{"compound": "rhombohedral Mg4Zn3O7", "space_group": "No. 160", "method": "r2SCAN", "harmonic average of the effective mass of holes over crystal directions [m0]": 1.256}
{"compound": "tetragonal dizinc titanate", "space_group": "No. 95", "system": "(001) in-plane biaxial strain of +1.5%, no out-of-plane cell relaxation", "method": "r2SCAN", "remark": "doubtful", "harmonic average of the effective mass of holes over crystal directions [m0]": 2.112}
{"compound": "monoclinic C6H6Se6", "space_group": "No. 14", "system": "constrained to the C6H6S6 lattice", "method": "r²SCAN+SOC", "harmonic average of the effective mass of holes over crystal directions [m0]": 1.424}
{"compound": "rhombohedral nickel(II) hexachlorostannate(IV)", "space_group": "No. 148", "method": "PBEsol", "remark": "doubtful", "harmonic average of the effective mass of holes over crystal directions [m0]": 4.090}
{"compound": "cubic Sn3P4", "space_group": "No. 215", "method": "mBJ", "harmonic average of the effective mass of holes over crystal directions [m0]": 0.470, "median optical excitation energy [eV]": 3.997}
{"compound": "monoclinic C5H12N2S", "space_group": "No. 14", "method": "MS0", "harmonic average of the effective mass of holes over crystal directions [m0]": 3.450}
{"compound": "trigonal In2HfCl6", "space_group": "No. 164", "method": "r²SCAN+rVV10", "harmonic average of the effective mass of holes over crystal directions [m0]": 0.874}
{"compound": "monoclinic CsBe2I5", "space_group": "No. 5", "method": "GAM", "remark": "doubtful", "harmonic average of the effective mass of holes over crystal directions [m0]": 1.051}
{"compound": "orthorhombic Cd4Zn4Se7Te", "space_group": "No. 25", "system": "+1.5% shear deformation between [001] and [100]", "method": "r2SCAN", "harmonic average of the effective mass of holes over crystal directions [m0]": 0.266, "energy difference ΔE with respect to the unstrained lattice [meV/atom]": 0.514, "shear stress τ [GPa]": 0.416}
{"compound": "HfZrO4", "space_group": "Pmmn", "method": "PBEsol", "remark": "doubtful", "harmonic average of the effective mass of holes over crystal directions [m0]": 1.683}
{"compound": "orthorhombic Be2Zn2STe3", "space_group": "No. 25", "method": "PBEsol+U", "harmonic average of the effective mass of holes over crystal directions [m0]": 0.298, "median optical excitation energy [eV]": 5.067}
{"compound": "tetragonal platinous sulfide", "system": "biaxially strained by -1.5% in the (001) plane", "method": "LDA", "remark": "doubtful: the gap is so narrow that the bands may be inverted", "harmonic average of the effective mass of holes over crystal directions [m0]": 0.281}
{"compound": "h-boron nitride", "system": "under uniaxial strain of -1.2% in the [1-100] direction", "method": "GFN1-xTB (tight binding)", "remark": "doubtful", "harmonic average of the effective mass of holes over crystal directions [m0]": 1.240}
{"compound": "triclinic C7H11NO5", "space_group": "No. 2", "system": "under uniaxial strain of -2% in the [010] direction", "method": "HSE06+D3(BJ)", "remark": "doubtful", "harmonic average of the effective mass of holes over crystal directions [m0]": 6.342}
{"compound": "orthorhombic carbon ditelluride", "space_group": "No. 60", "method": "PBEsol+D3", "remark": "doubtful", "harmonic average of the effective mass of holes over crystal directions [m0]": 0.521}
{"compound": "rhombohedral AsAt3", "space_group": "No. 148", "method": "rev-vdW-DF2", "harmonic average of the effective mass of holes over crystal directions [m0]": 0.745, "Hill-averaged shear modulus G_H [GPa]": 8.95, "Young's modulus (Voigt–Reuss–Hill average) [GPa]": 22.48, "C11 [GPa]": 34.05, "C12 [GPa]": 9.01}
{"compound": "cubic RbKCu2H4", "space_group": "No. 216", "method": "r²SCAN-L", "harmonic average of the effective mass of holes over crystal directions [m0]": 0.713}
{"compound": "tetragonal lithium gallium diselenide", "space_group": "No. 115", "method": "PBEsol", "remark": "doubtful", "harmonic average of the effective mass of holes over crystal directions [m0]": 0.438}
{"compound": "ZnSc2SnO6", "space_group": "R3", "system": "on the lattice of ZnIn2SnO6", "method": "PBEsol", "harmonic average of the effective mass of holes over crystal directions [m0]": 1.840, "median optical excitation energy [eV]": 7.279}
{"compound": "monoclinic C4H7BrAtNS2", "space_group": "No. 9", "method": "r²SCAN+SOC", "harmonic average of the effective mass of holes over crystal directions [m0]": 6.811}
{"compound": "Cs2HfBr5I", "space_group": "I4mm", "system": "+1% biaxial strain in the (110) plane", "method": "r2SCAN", "harmonic average of the effective mass of holes over crystal directions [m0]": 0.992, "energy difference ΔE with respect to the unstrained lattice [meV/atom]": 0.304, "average in-plane normal stress (+ tensile, − compressive) [GPa]": 0.159}
{"compound": "monoclinic Bi2ScS4Cl", "space_group": "No. 12", "system": "at p = 1.5 GPa", "method": "r2SCAN", "harmonic average of the effective mass of holes over crystal directions [m0]": 0.665}
{"compound": "rhombohedral LiLaO2", "space_group": "No. 166", "method": "PBEsol", "harmonic average of the effective mass of holes over crystal directions [m0]": 0.972}
{"compound": "tetragonal Cu6NbVTe8", "space_group": "No. 115", "method": "PBEsol", "harmonic average of the effective mass of holes over crystal directions [m0]": 0.379}
{"compound": "H3PO4", "space_group": "Cm", "method": "LDA", "remark": "doubtful", "harmonic average of the effective mass of holes over crystal directions [m0]": 2.093}
{"compound": "trigonal MgCd3STe3", "space_group": "No. 156", "method": "r2SCAN", "harmonic average of the effective mass of holes over crystal directions [m0]": 0.308}
{"compound": "hexagonal Mg2Y2O5", "space_group": "No. 194", "method": "r2SCAN", "remark": "doubtful", "harmonic average of the effective mass of holes over crystal directions [m0]": 1.509}
{"compound": "tetragonal LiAgGa2Se4", "space_group": "No. 82", "method": "PBEsol", "harmonic average of the effective mass of holes over crystal directions [m0]": 0.369, "Hill-averaged shear modulus G_H [GPa]": 18.01, "Young's modulus (Voigt–Reuss–Hill average) [GPa]": 47.99, "C11 [GPa]": 64.33, "C12 [GPa]": 38.49}
{"compound": "rhombohedral NaAlS2", "space_group": "No. 166", "system": "constrained to the AgAlS2 lattice", "method": "PBEsol", "harmonic average of the effective mass of holes over crystal directions [m0]": 0.752}
{"compound": "Sr2AuP", "space_group": "R3m", "method": "PBEsol", "remark": "doubtful", "harmonic average of the effective mass of holes over crystal directions [m0]": 1.591}
{"compound": "alpha-oxygen", "space_group": "No. 12", "method": "rVV10", "remark": "doubtful", "harmonic average of the effective mass of holes over crystal directions [m0]": 4.604}
{"compound": "rhombohedral lithium aluminum diselenide", "space_group": "No. 160", "method": "vdW-DF-cx", "harmonic average of the effective mass of holes over crystal directions [m0]": 0.687}